Within r²SCAN+rVV10, a (110)-oriented surface of Fe$_5$O$_8$ in C2/m (14.3 Å thick film) (remark: doubtful: it includes the strain energy of another functional's geometry) is found to have a surface formation energy of 1.12 J/m2.

Mn$_5$NbV$_4$ in P4/mmm was studied in vdW-DF3-opt2, where its density of states N(E) averaged over approximately E$_F$ ± 0.2 eV equals 0.398 states/eV per atom.

ordered ZnS$_{0.75}$Te$_{0.25}$ in R3m was studied in HSE12s+SOC, where its computed bandgap equals 0.89 eV.

Within hybrid DFT (HSE06), S incorporated on the Sb sublattice (S$_\text{Sb}$) (site 1 of 2) in As$_2$In$_7$P$_2$Sb$_3$ in I$\bar{4}$m2 (sublattice concentration 1/6) is found to have a substitution energy E$_{sub}$ of -0.09 eV.

Within DFT-PBEsol, FePPd in P4/nmm is found to have a formation enthalpy of -0.60 eV atom⁻¹.

In incorporated on the Ga sublattice (In$_\text{Ga}$) (4-fold site) in Ag$_4$Ca$_2$Ga$_3$Zn in C222 (sublattice concentration 1/9) was studied in DFT-PBEsol, where its substitution energy E$_{sub}$ equals 0.06 eV.

Within HISS+SOC, a (100)-oriented surface of HfO$_8$SiTi$_2$ in Cmm2 (9.6 Å thick film) is found to have an IP of 9.11 eV.

WCo5Pt6 in Cmmm was studied in EAM (force field), where its G$_{VRH}$ equals 66.52 GPa, its Hill-averaged Young's modulus equals 182.7 GPa, its Poisson's ratio (Hill) equals 0.373, its longitudinal acoustic velocity (polycrystalline average) equals 4.404 km/s, its transverse elastic wave velocity in the polycrystal equals 1.981 km/s and its Debye temperature Θ$_D$ from the average sound velocity equals 279.6 K.

Within DFT (r2SCAN), neutral antisite Zn on the Mg sublattice (Zn$_\text{Mg}$) (site 1 of 2) in LaMg$_4$Zn$_8$ in C2/m (26-site supercell, all Δμ = 0 relative to the elemental phases) is found to have a defect formation energy of 0.08 eV.

Within rVV10, NbS$_8$TaVW in Pmm2 is found to have a formation enthalpy of -1.05 eV atom⁻¹.

Measurements on bulk S2Zr (phase not stated) find a band gap of 1.68 eV (single crystal, 298 K, indirect, E perpendicular to c, optical transmission). A two-dimensional (2D) nanosheet of S$_2$Zr in R$\bar{3}$m (3 layers thick) was studied in HISS, where its computed bandgap equals 2.29 eV.

Within DFT-PBEsol, Pb incorporated on the Ir sublattice (Pb$_\text{Ir}$) in Al$_2$CuIr in Cmme (25% Pb-doped) is found to have a density of states N(E) averaged over approximately E$_F$ ± 0.4 eV of 0.307 states/eV per atom.

As substituting for P (site 3 of 3) in La2Ni4GeP3 in Cmm2 (1 in 9) was studied in DFT (r2SCAN), where its substitution energy E$_{sub}$ equals 0.33 eV.

Within hybrid DFT (HSE06), a neutral P interstitial (P$_\text{i}$) in P$_4$Pd$_4$Zr$_3$ in Immm (33-site supercell, all Δμ = 0 relative to the elemental phases) (remark: doubtful: it includes the strain energy of another functional's geometry) is found to have a defect formation energy of 1.30 eV.

Within HISS, a (110)-oriented surface of Ir$_2$RuW$_3$ in P4/mmm (7.8 Å thick film) (remark: doubtful: it includes the strain energy of another functional's geometry) is found to have a surface formation energy of 3.98 J/m2.

The (11-20) surface of CaHgO2 in R-3m (7.1 Å film) was studied in DFT (LDA), where its CBM depth below vacuum equals 2.54 eV.

Within DFT (r2SCAN), Sn substituting for Mg in MgAlB4 in P6/mmm (1 in 4) is found to have a density of states N(E) averaged over approximately E$_F$ ± 0.4 eV of 0.101 states/eV per atom.

BaLi$_2$SSe$_2$SiTe in Cm was studied in hybrid DFT (HSE06) (remark: doubtful: it includes the strain energy of another functional's geometry), where its E$_{mix}$ (ref. Li$_2$BaSiSSe$_3$ and Li$_2$BaSiSTe$_3$, both Cm) equals 6.257 meV per atom.

Within r²SCAN+SOC, a neutral vacant S site (Va$_\text{S}$) in As$_2$S$_2$Ti$_7$ in Imm2 (33-site supercell, all Δμ = 0 relative to the elemental phases) (remark: doubtful: it includes the strain energy of another functional's geometry) is found to have a defect formation energy of 4.73 eV.

Ca incorporated on the La sublattice (Ca$_\text{La}$) in GaIr$_4$La$_2$Si$_3$ in C222 (sublattice concentration 1/6) was studied in DFT (r2SCAN), where its substitution energy E$_{sub}$ equals 0.66 eV.

Within r²SCAN+D3(BJ)-ATM, a neutral C interstitial (C$_\text{i}$) in Ag$_2$Al$_2$Cu$_3$ in R3m (28 atoms per supercell) is found to have a density of states N(E) averaged over approximately E$_F$ ± 0.4 eV of 0.289 states/eV per atom.

A neutral vacant Sb site (Va$_\text{Sb}$) in ordered Ga$_{0.5}$Al$_{0.5}$P$_{0.75}$Sb$_{0.25}$ in P3m1 (32 atoms per supercell) was studied in hybrid DFT (HSE06) (remark: doubtful), where its M$_{tot}$ per cell equals 0.500 Bohr magnetons and its largest atomic spin magnetic moment equals 0.110 Bohr magnetons.

Within r²SCAN+rVV10, a neutral vacant Ca site (Va$_\text{Ca}$) in Ag$_3$AlCa$_2$Sn$_4$ in P$\bar{4}$m2 (30 atoms per supercell) is found to have a density of states N(E) averaged over approximately E$_F$ ± 0.4 eV of 0.264 states/eV per atom.

Within DFT-PBEsol, Ir incorporated on the Co sublattice (Ir$_\text{Co}$) (site 2 of 8) in Co$_4$Pd$_3$ in P3m1 (4.17% Ir-doped) is found to have a density of states N(E) averaged over approximately E$_F$ ± 0.4 eV of 1.058 states/eV per atom, a spin polarization near the Fermi level of -59.55 %, a M$_{tot}$ per cell of 47.69 Bohr magnetons and a largest atomic spin magnetic moment of 1.969 Bohr magnetons.